Relaxed structures from a DFT study of interstitial O near the interface of HfO2 on Si(001)

They can include metastable forms and reference structures, such as a clean host or a free molecule. Learned potentials proposed many of the starting structures, and made any amorphous part.

A periodic cell (H4Hf39O91Si104), relaxed in r2SCAN:
238
Lattice="10.8885 0 0 0 10.8885 0 -0.3885 -0.5417 31.6355" pbc="T T T"
O 1.353 9.317 0.144
O 1.255 4.14 0.242
Si 7.669 8.349 0.357
Si 0.185 10.448 0.388
Si 5.39 10.677 0.407
Si 2.449 3.042 0.511
Si 0.026 5.157 0.631
Si 2.41 8.17 0.647
Si 7.486 3.141 0.703
Si 5.864 4.936 0.707
Si 1.276 1.282 1.649
Si 9.356 9.439 1.681
Si 6.579 1.296 1.812
Si 3.964 9.432 1.828
Si 9.358 3.977 1.882
Si 4.012 4.066 1.91
Si 6.736 6.756 1.872
Si 1.168 6.716 1.96
Si 10.772 2.57 3.125
Si 2.587 10.831 3.114
Si 8.047 10.832 3.096
Si 5.264 2.614 3.25
Si 8.126 5.437 3.24
Si 5.312 8.077 3.205
Si 10.657 8.121 3.198
Si 2.621 5.408 3.251
Si 3.924 1.219 4.548
Si 9.404 1.267 4.519
Si 1.233 3.986 4.516
Si 6.717 4.018 4.498
Si 1.195 9.493 4.508
Si 6.699 9.466 4.504
Si 3.941 6.763 4.611
Si 9.417 6.762 4.648
Si 5.329 -0.095 5.895
Si 10.739 -0.059 5.922
Si 2.574 2.584 5.85
Si 8.059 2.654 5.879
Si 5.372 5.371 5.857
Si 10.795 5.368 5.934
Si 2.55 8.14 5.919
Si 8.009 8.128 5.94
Si 4.159 3.79 7.081
Si 6.742 1.233 7.247
Si 1.193 1.334 7.285
Si 9.381 4.039 7.262
Si 1.163 6.819 7.318
Si 6.633 6.767 7.286
Si 3.923 9.491 7.269
Si 9.371 9.484 7.305
O 3.328 4.599 8.203
Si 2.56 -0.028 8.616
Si 5.407 2.558 8.611
Si 8.021 5.419 8.611
Si 5.242 8.122 8.647
Si 8.035 -0.07 8.682
Si 10.728 2.717 8.653
Si 10.69 8.149 8.686
Si 2.341 5.637 8.948
Si 3.883 1.347 9.983
Si 9.359 1.371 10.013
Si 6.636 4.086 9.951
Si 9.322 6.771 10.039
Si 1.198 9.534 10.002
Si 6.582 9.497 10.019
Si 1.054 4.091 10.149
Si 3.896 6.899 10.149
Si 7.995 2.775 11.344
Si 5.202 -0.011 11.379
Si 10.743 0.022 11.351
Si 2.53 2.715 11.385
Si 5.272 5.411 11.369
Si 7.915 8.106 11.374
Si 10.625 5.449 11.498
Si 2.525 8.247 11.454
Si 6.565 1.446 12.625
Si 9.337 9.513 12.593
Si 3.917 4.056 12.734
Si 1.187 1.357 12.799
Si 9.296 4.075 12.85
Si 6.592 6.737 12.813
Si 1.212 6.802 12.761
Si 3.867 9.554 12.844
Si 7.969 0.065 13.813
Si 10.661 8.178 13.988
Si 5.254 2.716 14.138
Si 2.628 5.436 14.111
Si 2.521 0.023 14.233
Si -0.146 2.75 14.18
Si 7.945 5.393 14.248
Si 5.196 8.105 14.153
Si 6.665 9.613 15.157
Si 9.221 1.339 15.31
Si 9.441 6.786 15.434
Si 1.291 4.115 15.53
Si 1.1 9.45 15.451
Si 3.951 1.343 15.592
Si 6.558 4.038 15.637
Si 3.902 6.748 15.657
Si 8.089 8.365 16.447
Si 10.303 -0.265 16.571
Si 0.318 5.888 16.732
Si 1.962 7.644 16.674
Si 5.538 0.003 16.759
Si 7.665 2.31 16.803
Si 2.891 2.993 16.913
Si 5.116 5.226 17.129
O 9.157 9.507 17.211
O 6.629 1.116 17.344
O 6.947 7.672 17.332
O 3.996 4.053 17.611
O 10.562 0.45 18.033
H 8.37 2.855 17.989
O 4.984 9.906 17.966
H 2.143 8.07 18.08
O -0.026 5.431 18.242
O 2.331 2.338 18.301
O 5.721 5.778 18.55
Hf 5.958 8.016 19.048
Hf 9.209 10.245 19.318
O 7.705 8.99 19.409
Hf 0.974 1.41 19.471
O 1.654 10.307 19.541
O 3.892 7.903 19.581
Hf 3.659 10.013 19.704
O 10.556 2.853 19.793
O 8.557 6.161 19.844
O 8.066 0.914 19.889
O 4.309 1.076 19.931
O 5.957 3.027 20.027
Hf 10.096 4.872 19.98
Hf 3.921 3.184 20.198
O 10.104 8.754 20.302
Hf 6.814 4.97 20.447
O 2.466 4.571 20.486
O 5.477 9.742 20.619
O 8.486 3.788 20.663
O 10.469 0.389 20.793
Hf 6.226 0.919 20.772
O 6.504 7.145 20.761
O 2.069 1.981 21.074
O 4.801 5.073 21.054
Hf 3.323 6.629 21.138
Hf 8.375 7.862 21.176
Hf 9.193 2.023 21.39
O 0.338 5.289 21.549
Hf 0.845 9.59 21.478
O 1.509 7.657 21.577
O 2.936 10.082 21.634
O 7.624 9.9 21.882
O 7.292 1.957 22.187
O 4.035 2.892 22.236
Hf 1.653 3.821 22.288
O 4.404 7.684 22.33
O 9.131 6.356 22.413
O 6.889 4.949 22.497
O 5.234 0.479 22.643
O -0.236 2.839 22.565
Hf 3.19 0.879 22.743
Hf 5.695 9.12 22.747
O 10.175 8.745 22.848
O 3.027 5.449 22.932
Hf 0.154 6.777 23.001
Hf 5.005 4.539 23.221
O 1.063 -0.237 23.266
O 7.413 7.973 23.25
O 9.21 0.786 23.398
O 2.032 2.269 23.684
Hf 8.616 9.768 23.717
Hf 7.832 6.016 24.016
Hf 0.201 1.491 24.09
Hf 6.781 1.498 24.099
O 0.862 5.053 24.061
O 1.633 7.745 24.343
O 5.964 3.252 24.408
O 6.673 10.366 24.425
O 3.299 -0.237 24.494
O 5.724 6.004 24.511
O 9.932 6.666 24.837
O 4.967 8.601 24.75
Hf 2.616 6.01 24.949
O 3.66 4.257 25.087
O 8.548 4.425 25.211
Hf 1.658 9.59 25.264
O 0.254 2.871 25.542
O 5.138 1.339 25.6
O 8.864 9.626 25.705
O 0.723 0.41 25.796
O 7.999 1.524 25.765
Hf 10.519 4.815 25.767
O 7.653 7.049 25.842
Hf 4.783 10.281 25.896
Hf 5.677 7.267 26.094
Hf 4.398 3.01 26.394
O 1.413 5.675 26.546
O 3.666 6.842 26.489
Hf 9.409 7.779 26.57
O 0.349 8.718 26.73
O 3.056 9.495 26.785
Hf 7.81 3.296 26.852
O 5.955 4.201 26.889
O 6.234 9.207 27.047
Hf 8.016 -0.126 27.312
O 2.519 2.703 27.334
Hf 0.49 1.834 27.361
O 9.786 3.39 27.359
O 9.897 6.001 27.509
O 4.501 0.325 27.942
O 9.827 0.505 27.867
O 7.105 1.708 28.021
Hf 2.347 6.675 28.12
O 6.126 6.739 28.106
O 8.898 8.905 28.215
O 1.444 0.225 28.549
O 4.746 2.958 28.746
O 7.838 4.331 28.744
O 3.689 5.294 28.679
Hf -0.06 9.726 28.68
Hf 3.133 9.933 28.81
Hf 5.87 4.896 28.874
Hf 10.106 4.633 29.017
O 1.651 8.467 28.996
O 0.546 2.979 29.093
Hf 2.524 3.621 29.148
O 6.943 -0.437 29.187
O 1.212 5.371 29.175
O 4.392 8.443 29.237
Hf 6.38 8.481 29.174
Hf 5.641 1.172 29.276
O 7.514 7.33 30.464
O 10.223 10.22 30.514
O 4.446 -0.046 30.644
O 2.819 2.399 30.712
O 5.376 4.84 30.792
H 7.301 2.271 30.857
O 9.802 5.112 30.916
H 2.638 6.935 31.117
O 6.122 8.992 31.55

A periodic cell (H4Hf39O91Si104), relaxed in r2SCAN:
238
Lattice="10.8885 0 0 0 10.8885 0 -0.3885 -0.5417 31.6355" pbc="T T T"
O 1.291 9.299 0.142
O 1.159 4.106 0.26
Si 7.615 8.351 0.365
Si 0.135 10.443 0.383
Si 5.336 10.68 0.406
Si 2.382 3.04 0.518
Si 10.843 5.154 0.637
Si 7.408 3.146 0.71
Si 5.793 4.944 0.701
Si 2.36 8.168 0.653
Si 1.212 1.274 1.651
Si 9.3 9.444 1.678
Si 6.507 1.304 1.824
Si 3.902 9.448 1.836
Si 9.268 3.987 1.895
Si 3.943 4.072 1.909
Si 6.66 6.764 1.87
Si 1.114 6.707 1.954
Si 7.985 -0.054 3.094
Si 2.52 -0.048 3.129
Si 10.691 2.561 3.111
Si 5.255 8.094 3.21
Si 10.598 8.11 3.182
Si 5.182 2.621 3.262
Si 2.559 5.406 3.257
Si 8.006 5.429 3.26
Si 9.326 1.269 4.524
Si 1.153 3.971 4.492
Si 1.132 9.478 4.498
Si 6.641 9.484 4.519
Si 3.844 1.239 4.573
Si 6.588 4.031 4.554
Si 3.886 6.773 4.604
Si 9.33 6.762 4.616
Si 5.264 -0.072 5.91
Si 10.668 -0.087 5.899
Si 2.477 2.599 5.872
Si 7.964 2.655 5.884
Si 5.232 5.385 5.94
Si 10.696 5.351 5.875
Si 2.498 8.133 5.907
Si 7.959 8.128 5.935
Si 3.848 3.947 7.206
Si 9.322 4.015 7.244
Si 1.129 6.737 7.237
Si 1.127 1.279 7.264
Si 6.608 1.312 7.29
Si 6.603 6.765 7.289
Si 3.886 9.475 7.272
Si 9.329 9.467 7.313
Si 2.31 5.15 8.485
Si 2.541 -0.031 8.611
Si 10.603 2.592 8.605
Si 8.005 5.417 8.606
Si 5.284 8.167 8.645
Si 7.962 -0.055 8.67
Si 5.245 2.695 8.652
Si 10.713 8.108 8.661
O 3.198 5.842 9.651
Si 3.876 1.321 10.004
Si 9.309 1.298 10.021
Si 1.031 3.905 9.981
Si 6.643 4.101 9.979
Si 9.348 6.748 10.019
Si 1.224 9.495 9.99
Si 6.609 9.499 10.04
Si 4.158 6.976 10.293
Si -0.115 0 11.337
Si 8.016 2.764 11.339
Si 5.236 -0.009 11.39
Si 2.539 2.703 11.365
Si 10.736 5.404 11.376
Si 7.973 8.102 11.375
Si 5.449 5.453 11.502
Si 2.603 8.266 11.46
Si 6.593 1.45 12.636
Si 9.382 9.507 12.597
Si 3.951 4.074 12.707
Si 1.274 6.775 12.705
Si 1.218 1.349 12.793
Si 9.382 4.077 12.793
Si 6.733 6.768 12.912
Si 3.916 9.568 12.87
Si 8.007 0.064 13.812
Si -0.172 8.145 13.956
Si 5.273 2.724 14.13
Si 2.669 5.436 14.101
Si 2.556 0.028 14.242
Si -0.108 2.746 14.169
Si 5.254 8.115 14.175
Si 8.067 5.377 14.271
Si 6.714 9.624 15.175
Si 9.259 1.339 15.306
Si 1.138 9.432 15.431
Si 1.332 4.117 15.525
Si 9.523 6.784 15.454
Si 3.986 1.346 15.598
Si 6.609 4.035 15.617
Si 3.95 6.748 15.649
Si 8.138 8.358 16.447
Si 10.345 -0.272 16.561
Si 2.022 7.651 16.675
Si 5.576 0.009 16.767
Si 7.701 2.309 16.799
Si 0.389 5.893 16.751
Si 2.93 2.996 16.913
Si 5.165 5.226 17.116
O 9.199 9.505 17.21
O 6.995 7.665 17.33
O 6.661 1.125 17.354
O 4.043 4.056 17.595
O 10.605 0.448 18.021
H 8.408 2.864 17.98
O 5.019 9.906 17.968
H 2.209 8.104 18.071
O 2.37 2.356 18.311
O 0.033 5.436 18.258
O 5.76 5.777 18.541
Hf 5.99 8.014 19.039
Hf 9.24 10.248 19.309
O 7.731 8.997 19.406
Hf 1.004 1.413 19.466
O 1.681 10.309 19.54
O 3.922 7.898 19.579
Hf 3.685 10.008 19.704
O 10.581 2.852 19.787
O 8.588 6.163 19.84
O 8.094 0.913 19.883
O 4.334 1.072 19.931
O 5.98 3.026 20.026
Hf 10.124 4.873 19.98
Hf 3.945 3.181 20.197
O 10.128 8.757 20.299
Hf 6.839 4.97 20.443
O 2.487 4.568 20.488
O 5.499 9.739 20.62
O 8.51 3.789 20.66
O 10.495 0.391 20.784
Hf 6.253 0.912 20.768
O 6.531 7.144 20.753
O 4.823 5.072 21.048
O 2.091 1.977 21.075
Hf 3.344 6.626 21.136
Hf 8.399 7.865 21.172
Hf 9.216 2.022 21.384
Hf 0.868 9.59 21.475
O 0.36 5.289 21.551
O 1.529 7.657 21.576
O 2.96 10.079 21.634
O 7.639 9.907 21.883
O 7.314 1.954 22.181
O 4.054 2.892 22.236
Hf 1.675 3.82 22.289
O 4.428 7.678 22.327
O 9.149 6.358 22.41
O 6.908 4.954 22.492
O 5.253 0.482 22.641
O -0.214 2.838 22.56
Hf 3.209 0.88 22.741
Hf 5.711 9.121 22.747
O 10.19 8.746 22.846
O 3.045 5.447 22.933
Hf 0.171 6.778 23.001
Hf 5.026 4.538 23.219
O 7.429 7.975 23.246
O 1.078 -0.236 23.26
O 9.229 0.786 23.397
O 2.051 2.268 23.686
Hf 8.631 9.77 23.716
Hf 7.846 6.02 24.013
Hf 0.218 1.491 24.087
Hf 6.791 1.498 24.091
O 0.874 5.051 24.062
O 1.645 7.74 24.343
O 5.996 3.258 24.4
O 6.684 10.364 24.427
O 3.308 -0.241 24.489
O 5.736 6.003 24.509
O 4.975 8.601 24.747
O 9.942 6.665 24.836
Hf 2.627 6.003 24.951
O 3.673 4.251 25.09
O 8.555 4.428 25.211
Hf 1.664 9.588 25.262
O 0.258 2.871 25.54
O 5.135 1.344 25.587
O 8.87 9.625 25.705
O 0.73 0.409 25.793
O 8.001 1.519 25.764
Hf 10.525 4.814 25.766
O 7.66 7.052 25.839
Hf 4.789 10.283 25.89
Hf 5.682 7.266 26.09
Hf 4.386 3 26.404
O 1.42 5.672 26.549
O 3.67 6.846 26.486
Hf 9.416 7.779 26.569
O 0.354 8.718 26.727
Hf 7.805 3.293 26.842
O 3.058 9.498 26.78
O 5.946 4.19 26.893
O 6.235 9.204 27.046
Hf 8.015 -0.132 27.311
O 2.514 2.698 27.338
Hf 0.484 1.832 27.358
O 9.781 3.388 27.355
O 9.9 5.999 27.508
O 4.502 0.326 27.934
O 9.825 0.502 27.863
O 7.101 1.702 28.017
Hf 2.35 6.679 28.121
O 6.125 6.733 28.101
O 8.902 8.902 28.212
O 1.439 0.227 28.55
O 7.832 4.326 28.738
O 3.685 5.288 28.664
Hf -0.063 9.725 28.682
O 4.737 2.95 28.759
Hf 3.128 9.939 28.805
Hf 5.866 4.892 28.874
Hf 10.101 4.632 29.015
O 1.645 8.472 28.999
O 0.539 2.983 29.087
Hf 2.516 3.624 29.149
O 6.937 -0.446 29.191
O 1.211 5.374 29.182
O 4.372 8.428 29.221
Hf 6.357 8.477 29.17
Hf 5.643 1.168 29.275
O 7.471 7.33 30.474
O 10.195 10.228 30.506
O 4.411 -0.052 30.628
O 2.771 2.416 30.728
O 5.334 4.846 30.784
H 7.228 2.267 30.863
O 9.759 5.111 30.907
H 2.609 6.943 31.129
O 6.072 8.995 31.558

A periodic cell (H4Hf39O91Si104, charge +1, net moment 1 μB), relaxed in r2SCAN:
238
Lattice="10.8885 0 0 0 10.8885 0 -0.3885 -0.5417 31.6355" pbc="T T T"
O 1.294 9.377 0.154
O 1.176 4.204 0.258
Si 7.609 8.407 0.37
Si 0.126 10.511 0.378
Si 5.338 10.736 0.412
Si 2.378 3.117 0.516
Si 10.841 5.232 0.629
Si 7.423 3.2 0.723
Si 5.797 4.987 0.702
Si 2.362 8.248 0.669
Si 1.2 1.368 1.629
Si 9.29 9.51 1.672
Si 6.507 1.364 1.833
Si 3.948 4.125 1.921
Si 9.276 4.065 1.905
Si 6.64 6.822 1.865
Si 3.896 9.533 1.857
Si 1.111 6.78 1.956
Si 7.981 0.007 3.099
Si 2.527 0.094 3.11
Si 10.703 2.641 3.122
Si 5.238 8.146 3.212
Si 10.591 8.193 3.17
Si 5.194 2.683 3.281
Si 2.557 5.469 3.254
Si 7.993 5.504 3.256
Si 1.113 9.628 4.42
Si 9.325 1.345 4.514
Si 1.173 4.041 4.517
Si 6.625 9.535 4.506
Si 3.846 1.336 4.616
Si 6.599 4.097 4.567
Si 3.867 6.828 4.615
Si 9.317 6.842 4.599
Si 2.461 8.297 5.792
Si 5.256 -0.036 5.918
Si 10.666 0.009 5.896
Si 7.983 2.717 5.902
Si 10.678 5.423 5.853
Si 7.941 8.193 5.926
Si 2.505 2.714 5.955
Si 5.232 5.439 5.961
Si 0.974 7.027 7.067
Si 1.159 1.327 7.276
Si 6.638 1.325 7.273
Si 3.962 3.98 7.326
Si 9.373 4.059 7.261
Si 6.628 6.792 7.284
Si 3.883 9.48 7.261
Si 9.272 9.579 7.275
O 1.994 6.34 8.116
Si 2.544 -0.031 8.616
Si 8.01 5.423 8.614
Si 10.596 8.228 8.62
Si 7.957 0 8.685
Si 5.314 2.641 8.681
Si 10.725 2.701 8.65
Si 5.239 8.104 8.653
Si 2.802 5.205 8.935
Si 3.906 1.279 10.012
Si 9.391 1.328 10.01
Si 6.699 4.049 9.987
Si 9.376 6.74 9.997
Si 1.225 9.458 9.957
Si 6.608 9.458 10.013
Si 1.218 3.94 10.112
Si 4.083 6.714 10.168
Si -0.097 -0.043 11.338
Si 5.243 -0.074 11.394
Si 8.055 2.721 11.362
Si -0.136 5.392 11.401
Si 2.585 8.102 11.357
Si 7.971 8.06 11.367
Si 2.581 2.597 11.462
Si 5.422 5.347 11.482
Si 6.606 1.395 12.626
Si 9.387 9.462 12.585
Si 1.272 6.736 12.727
Si 1.222 1.256 12.829
Si 3.981 3.989 12.754
Si 9.402 4.04 12.798
Si 3.897 9.441 12.787
Si 6.711 6.702 12.869
Si 8.017 0.014 13.823
Si -0.169 8.119 13.974
Si 2.676 5.383 14.112
Si 2.572 -0.086 14.228
Si -0.097 2.694 14.177
Si 5.313 2.657 14.167
Si 5.246 8.051 14.155
Si 8.057 5.335 14.26
Si 6.697 9.571 15.154
Si 9.264 1.298 15.309
Si 9.513 6.743 15.439
Si 1.331 4.064 15.517
Si 1.146 9.377 15.458
Si 3.991 1.27 15.572
Si 6.633 3.991 15.634
Si 3.952 6.697 15.649
Si 8.129 8.32 16.459
Si 10.348 10.577 16.574
Si 2.023 7.589 16.69
Si 5.578 -0.042 16.775
Si 7.718 2.262 16.82
Si 0.378 5.842 16.751
Si 2.93 2.935 16.903
Si 5.167 5.178 17.121
O 9.189 9.469 17.199
O 6.669 1.074 17.339
O 6.982 7.624 17.325
O 4.047 3.995 17.558
O 10.596 0.411 18.027
H 8.425 2.795 18.007
O 5.017 9.861 17.964
H 2.214 8.024 18.089
O 0.014 5.384 18.248
O 2.352 2.293 18.279
O 5.742 5.739 18.543
Hf 5.979 7.981 19.052
Hf 9.233 10.224 19.32
O 7.724 8.97 19.395
Hf 1.001 1.388 19.479
O 1.676 10.28 19.54
O 3.917 7.873 19.578
Hf 3.679 9.986 19.717
O 10.577 2.827 19.788
O 8.582 6.135 19.836
O 8.092 0.895 19.882
O 4.346 1.044 19.923
O 5.988 3.004 20.026
Hf 10.116 4.846 19.992
Hf 3.959 3.153 20.235
O 10.122 8.732 20.299
O 2.492 4.538 20.487
Hf 6.84 4.939 20.459
O 5.497 9.703 20.619
O 8.513 3.765 20.679
O 10.491 0.366 20.787
Hf 6.258 0.869 20.78
O 6.528 7.114 20.754
O 2.101 1.955 21.075
O 4.824 5.045 21.062
Hf 3.34 6.602 21.143
Hf 8.395 7.842 21.173
Hf 9.213 1.994 21.398
O 0.363 5.275 21.548
Hf 0.864 9.569 21.481
O 1.529 7.638 21.577
O 2.958 10.058 21.638
O 7.635 9.901 21.872
O 7.306 1.93 22.186
O 4.068 2.862 22.256
Hf 1.669 3.805 22.293
O 4.426 7.658 22.329
O 9.147 6.341 22.406
O 6.91 4.932 22.503
O 5.245 0.448 22.643
O -0.214 2.823 22.558
Hf 3.202 0.855 22.757
O 10.189 8.733 22.843
Hf 5.705 9.102 22.756
O 3.042 5.427 22.935
Hf 0.168 6.765 23.002
Hf 5.026 4.526 23.236
O 7.43 7.966 23.238
O 1.08 -0.247 23.261
O 9.235 0.772 23.388
O 2.048 2.257 23.688
Hf 8.628 9.761 23.713
Hf 7.846 6.013 24.016
Hf 0.216 1.479 24.094
Hf 6.782 1.488 24.099
O 0.87 5.041 24.061
O 1.64 7.732 24.342
O 6.003 3.255 24.424
O 6.69 10.353 24.429
O 3.301 -0.259 24.497
O 5.735 6 24.509
O 4.974 8.596 24.748
O 9.938 6.662 24.833
Hf 2.623 5.996 24.951
O 3.674 4.245 25.091
O 8.554 4.426 25.206
Hf 1.658 9.576 25.271
O 0.254 2.865 25.541
O 5.124 1.334 25.577
O 8.882 9.625 25.7
O 0.731 0.402 25.799
O 8.004 1.519 25.756
Hf 10.522 4.809 25.766
O 7.657 7.052 25.837
Hf 4.784 10.275 25.896
Hf 5.68 7.259 26.092
Hf 4.388 2.995 26.406
O 1.415 5.668 26.545
O 3.664 6.845 26.483
Hf 9.412 7.779 26.569
O 0.359 8.705 26.74
Hf 7.798 3.3 26.835
O 3.056 9.491 26.791
O 5.939 4.203 26.891
O 6.236 9.207 27.044
Hf 8.015 -0.124 27.3
O 2.51 2.705 27.335
Hf 0.482 1.837 27.362
O 9.774 3.391 27.354
O 9.894 5.998 27.504
O 4.495 0.337 27.93
O 9.822 0.506 27.858
O 7.091 1.712 28
Hf 2.332 6.691 28.113
O 6.122 6.745 28.105
O 8.898 8.907 28.21
O 1.433 0.235 28.555
O 7.825 4.334 28.736
O 3.675 5.312 28.668
Hf -0.07 9.732 28.685
O 4.732 2.965 28.754
Hf 3.123 9.948 28.809
Hf 5.859 4.902 28.869
Hf 10.088 4.64 29.013
O 1.643 8.482 29.012
O 0.533 2.994 29.089
Hf 2.508 3.647 29.139
O 6.936 -0.427 29.184
O 1.199 5.39 29.177
O 4.384 8.461 29.242
Hf 6.363 8.496 29.162
Hf 5.637 1.18 29.264
O 7.47 7.374 30.488
O 10.178 10.268 30.5
O 4.409 -0.006 30.637
O 2.775 2.471 30.737
O 5.334 4.868 30.783
H 7.25 2.313 30.882
O 9.746 5.163 30.899
H 2.627 7.022 31.156
O 6.071 9.05 31.578

A periodic cell (H4Hf39O91Si104, charge -2), relaxed in r2SCAN:
238
Lattice="10.8885 0 0 0 10.8885 0 -0.3885 -0.5417 31.6355" pbc="T T T"
O 1.356 9.325 0.131
O 1.228 4.119 0.226
Si 7.647 8.337 0.352
Si 0.186 10.454 0.393
Si 5.364 10.665 0.405
Si 2.435 3.04 0.525
Si 0.018 5.154 0.637
Si 7.467 3.141 0.71
Si 5.853 4.935 0.711
Si 2.43 8.201 0.659
Si 1.264 1.283 1.672
Si 9.344 9.433 1.66
Si 6.564 1.279 1.795
Si 9.34 3.981 1.895
Si 4.005 4.066 1.913
Si 1.198 6.711 1.929
Si 6.721 6.757 1.879
Si 3.947 9.474 1.88
Si 10.751 2.566 3.135
Si 10.684 8.115 3.141
Si 8.04 10.826 3.082
Si 2.574 -0.01 3.181
Si 5.241 2.581 3.233
Si 5.305 8.087 3.212
Si 2.629 5.417 3.257
Si 8.091 5.429 3.26
Si 9.383 1.248 4.53
Si 1.236 3.982 4.515
Si 6.668 3.974 4.503
Si 1.175 9.483 4.519
Si 6.69 9.477 4.516
Si 3.909 1.281 4.638
Si 3.949 6.773 4.628
Si 9.473 6.752 4.588
Si 5.316 -0.078 5.934
Si 10.709 -0.077 5.937
Si 8.037 2.63 5.889
Si 5.309 5.311 5.865
Si 10.809 5.362 5.916
Si 2.545 8.135 5.931
Si 8.094 8.124 5.851
Si 2.561 2.673 5.963
Si 6.9 6.535 7.069
Si 9.465 3.947 7.238
Si 1.176 1.309 7.293
Si 6.651 1.314 7.296
Si 3.928 4.055 7.324
Si 1.213 6.758 7.317
Si 3.864 9.535 7.298
Si 9.343 9.473 7.329
O 6.088 7.378 8.176
Si 8.143 5.295 8.584
Si 2.527 -0.01 8.659
Si 7.973 -0.038 8.695
Si 5.28 2.675 8.666
Si 10.754 2.657 8.675
Si 2.575 5.435 8.705
Si 10.711 8.112 8.671
Si 5.041 8.352 8.925
Si 3.87 1.345 10.039
Si 9.341 1.351 10.037
Si 6.654 4.101 9.965
Si 9.332 6.751 10.022
Si 1.179 9.506 10.022
Si 1.18 4.067 10.054
Si 3.816 6.813 10.174
Si 6.557 9.625 10.163
Si 10.725 -0.001 11.36
Si 2.531 2.701 11.415
Si 7.993 2.771 11.356
Si 5.296 5.425 11.377
Si 10.709 5.438 11.419
Si 7.913 8.099 11.354
Si 5.183 0.067 11.489
Si 2.467 8.18 11.472
Si 9.324 9.493 12.603
Si 6.56 1.504 12.699
Si 3.94 4.049 12.739
Si 1.175 1.337 12.806
Si 9.353 4.079 12.802
Si 6.612 6.745 12.82
Si 1.192 6.77 12.812
Si 3.847 9.519 12.841
Si 7.965 0.065 13.786
Si 10.636 8.161 13.979
Si 2.646 5.419 14.097
Si 5.201 8.098 14.148
Si 2.507 -0.001 14.22
Si -0.14 2.743 14.171
Si 5.245 2.743 14.175
Si 7.983 5.392 14.207
Si 6.659 9.63 15.142
Si 9.209 1.334 15.288
Si 9.442 6.782 15.434
Si 1.078 9.438 15.433
Si 1.309 4.112 15.527
Si 3.94 1.326 15.589
Si 6.583 4.055 15.627
Si 3.911 6.726 15.647
Si 8.088 8.371 16.403
Si 10.297 -0.266 16.527
Si 1.967 7.635 16.631
Si 5.541 0.008 16.736
Si 0.331 5.892 16.695
Si 7.662 2.306 16.766
Si 2.906 2.997 16.897
Si 5.139 5.225 17.106
O 9.149 9.514 17.2
O 6.614 1.13 17.343
O 6.963 7.68 17.325
O 4.035 4.035 17.623
O 10.576 0.446 18.006
H 8.379 2.842 17.954
H 2.17 8.083 18.03
O 4.999 9.908 17.969
O -0.03 5.431 18.217
O 2.358 2.369 18.323
O 5.736 5.782 18.543
Hf 5.963 8.022 19.008
Hf 9.21 10.244 19.277
Hf 0.971 1.408 19.429
O 7.7 8.999 19.411
O 1.659 10.313 19.534
O 3.895 7.909 19.578
Hf 3.664 10.013 19.678
O 10.559 2.855 19.781
O 8.565 6.175 19.846
O 8.066 0.909 19.878
O 4.297 1.083 19.934
Hf 10.102 4.878 19.942
O 5.944 3.029 20.025
Hf 3.902 3.191 20.129
O 10.1 8.765 20.291
Hf 6.807 4.985 20.414
O 2.458 4.584 20.468
O 8.479 3.793 20.62
O 5.468 9.761 20.623
O 6.501 7.156 20.744
O 10.469 0.395 20.771
Hf 6.222 0.939 20.753
O 4.795 5.087 21.03
O 2.053 1.984 21.056
Hf 3.324 6.637 21.118
Hf 8.368 7.867 21.158
Hf 9.196 2.033 21.353
O 0.329 5.29 21.533
Hf 0.843 9.601 21.458
O 1.503 7.663 21.566
O 2.934 10.089 21.622
O 7.611 9.905 21.888
O 7.303 1.967 22.17
O 4.01 2.914 22.2
Hf 1.656 3.82 22.26
O 4.402 7.686 22.323
O 9.127 6.365 22.415
O 6.884 4.961 22.475
O 5.237 0.51 22.634
O -0.242 2.841 22.551
Hf 3.193 0.899 22.707
Hf 5.689 9.131 22.73
O 10.171 8.749 22.843
O 3.021 5.454 22.92
Hf 0.152 6.779 22.985
Hf 4.998 4.542 23.188
O 7.401 7.973 23.246
O 1.053 -0.235 23.255
O 9.201 0.786 23.402
O 2.03 2.272 23.668
Hf 8.609 9.767 23.707
Hf 7.824 6.017 24.003
Hf 0.198 1.496 24.072
Hf 6.785 1.501 24.078
O 0.858 5.058 24.053
O 1.636 7.747 24.332
O 5.954 3.248 24.369
O 6.656 10.371 24.418
O 3.304 -0.226 24.471
O 5.719 5.998 24.503
O 4.96 8.6 24.744
O 9.935 6.669 24.834
Hf 2.613 6.01 24.938
O 3.655 4.256 25.079
O 8.544 4.427 25.21
Hf 1.659 9.6 25.241
O 0.25 2.876 25.529
O 5.139 1.348 25.604
O 8.841 9.625 25.701
O 0.726 0.42 25.782
O 7.986 1.524 25.764
Hf 10.519 4.822 25.761
O 7.652 7.049 25.833
Hf 4.78 10.286 25.88
Hf 5.676 7.267 26.083
Hf 4.39 3.012 26.39
O 1.416 5.681 26.544
O 3.667 6.841 26.479
Hf 9.411 7.784 26.56
O 0.34 8.736 26.701
O 3.049 9.508 26.766
Hf 7.813 3.288 26.852
O 5.957 4.185 26.883
O 6.223 9.202 27.043
Hf 8.009 -0.135 27.314
Hf 0.488 1.837 27.346
O 2.519 2.701 27.333
O 9.79 3.395 27.352
O 9.898 6.007 27.507
O 4.504 0.318 27.941
O 9.822 0.51 27.854
O 7.109 1.698 28.032
Hf 2.37 6.68 28.123
O 6.124 6.727 28.097
O 8.907 8.91 28.208
O 1.443 0.23 28.533
O 7.841 4.325 28.739
O 3.697 5.278 28.666
Hf -0.065 9.732 28.677
O 4.749 2.947 28.752
Hf 3.125 9.937 28.802
Hf 5.873 4.886 28.878
Hf 10.116 4.637 29.016
O 1.632 8.47 28.974
O 0.547 2.98 29.082
O 6.932 -0.458 29.187
Hf 2.523 3.615 29.155
O 1.224 5.374 29.175
O 4.341 8.392 29.184
Hf 6.337 8.467 29.179
Hf 5.642 1.162 29.285
O 7.488 7.322 30.45
O 10.239 10.236 30.509
O 4.417 -0.09 30.614
O 2.807 2.396 30.718
O 5.377 4.846 30.789
H 7.272 2.265 30.856
O 9.8 5.103 30.908
H 2.707 7.019 31.123
O 6.07 8.957 31.52
